[r2SCAN meta-GGA] Fe₂Ni₅Pt₄ [C2/m, no. 12]: mean Bader atomic volume of iron = 10.1 Å3, mean Bader atomic volume of nickel = 10.7 Å3, mean Bader atomic volume of platinum = 16.6 Å3
[r2SCAN+U] BaNbV₂O₈ [C2/m, no. 12]: mean Bader atomic volume of barium = 25.9 Å3, mean Bader atomic volume of niobium = 9.3 Å3, mean Bader atomic volume of vanadium = 8.0 Å3, mean Bader atomic volume of oxygen = 17.2 Å3
[r2SCAN+rVV10] BaIn₂P₂ [P2₁/c, no. 14]: mean Bader atomic volume of barium = 28.2 Å3, mean Bader atomic volume of indium = 23.0 Å3, mean Bader atomic volume of phosphorus = 31.5 Å3
[r2SCAN meta-GGA] HfTiFeIr [F-43m, no. 216]: mean Bader atomic volume of hafnium = 12.7 Å3, mean Bader atomic volume of titanium = 9.8 Å3, mean Bader atomic volume of iron = 15.2 Å3, mean Bader atomic volume of iridium = 24.5 Å3
[r2SCAN meta-GGA] Sc₆Se₂S [P2₁/c, no. 14]: mean Bader atomic volume of scandium = 16.5 Å3, mean Bader atomic volume of selenium = 29.5 Å3, mean Bader atomic volume of sulfur = 24.2 Å3
[r2SCAN meta-GGA] LaIr₃ [R-3m, no. 166]: mean Bader atomic volume of lanthanum = 19.0 Å3, mean Bader atomic volume of iridium = 18.4 Å3
[r2SCAN meta-GGA] Li₄HP₅O₁₅ [P-1, no. 2]: mean Bader atomic volume of lithium = 3.2 Å3, mean Bader atomic volume of hydrogen = 1.1 Å3, mean Bader atomic volume of phosphorus = 2.8 Å3, mean Bader atomic volume of oxygen = 15.4 Å3
[r2SCAN+rVV10] Sr₂InGaSe₅ [Cmc2₁, no. 36]: mean Bader atomic volume of strontium = 19.3 Å3, mean Bader atomic volume of indium = 17.5 Å3, mean Bader atomic volume of gallium = 14.2 Å3, mean Bader atomic volume of selenium = 33.1 Å3
[r2SCAN+U] K₂SrPuF₈ [I-4m2, no. 119]: mean Bader atomic volume of potassium = 18.0 Å3, mean Bader atomic volume of strontium = 17.0 Å3, mean Bader atomic volume of plutonium = 15.5 Å3, mean Bader atomic volume of fluorine = 15.4 Å3
[r2SCAN meta-GGA] HfCuSi₂ [P4/nmm, no. 129]: mean Bader atomic volume of hafnium = 13.5 Å3, mean Bader atomic volume of copper = 12.2 Å3, mean Bader atomic volume of silicon = 17.3 Å3
[r2SCAN meta-GGA] Li₂Ag₄P₆O₁₈·2H₂O [P-1, no. 2]: mean Bader atomic volume of lithium = 3.1 Å3, mean Bader atomic volume of silver = 19.7 Å3, mean Bader atomic volume of hydrogen = 1.7 Å3, mean Bader atomic volume of phosphorus = 2.9 Å3, mean Bader atomic volume of oxygen = 16.0 Å3
[r2SCAN meta-GGA] Sc₆O₅N [C2/m, no. 12]: mean Bader atomic volume of scandium = 9.5 Å3, mean Bader atomic volume of oxygen = 12.4 Å3, mean Bader atomic volume of nitrogen = 13.7 Å3
[r2SCAN meta-GGA] SrAgAs [P6₃/mmc, no. 194]: mean Bader atomic volume of strontium = 19.3 Å3, mean Bader atomic volume of silver = 24.1 Å3, mean Bader atomic volume of arsenic = 31.3 Å3
[r2SCAN meta-GGA] Na₄CrTi₃S₈ [R3m, no. 160]: mean Bader atomic volume of sodium = 8.8 Å3, mean Bader atomic volume of chromium = 9.9 Å3, mean Bader atomic volume of titanium = 9.7 Å3, mean Bader atomic volume of sulfur = 27.2 Å3
[r2SCAN meta-GGA] LaPt₃Cu₂ [P6/mmm, no. 191]: mean Bader atomic volume of lanthanum = 20.5 Å3, mean Bader atomic volume of platinum = 20.0 Å3, mean Bader atomic volume of copper = 11.8 Å3
[r2SCAN meta-GGA] Ta3MoFe2 [P4/mmm]: mean Bader atomic volume of tantalum = 15.0 Å3, mean Bader atomic volume of molybdenum = 17.0 Å3, mean Bader atomic volume of iron = 14.4 Å3